Computed values

Compound  Space group  System  Theory  Remark  Change in the rigid work of separation per La atom (from the pure crystal's) [eV]  Peak traction (in rigid separation, estimated at r2SCAN's peak opening) [GPa]  Relative change in the peak traction (from the pure crystal's, estimated at r2SCAN's peak opening) [%]
Cu  Fm3̄m  (111) cleavage through a layer of substitutional La on Cu sites, 4.52 La per nm² or 1 per 4 primitive cells of the plane, neutral cell, cut between atomic planes 2.06 Å apart  RPBE on rescaled r²SCAN geometries  not checked against measurements; the guests by themselves already part the crystal  -1.38  6.62  -61.8
Al  Fm3̄m  (111) cleavage through a layer of substitutional La on Al sites, 3.63 La per nm² or 1 per 4 primitive cells of the plane, neutral cell, cut between atomic planes 2.30 Å apart  r²SCAN+rVV10 on r²SCAN geometries  not checked against measurements; the guests by themselves already part the crystal  -0.46  8.28  -40.9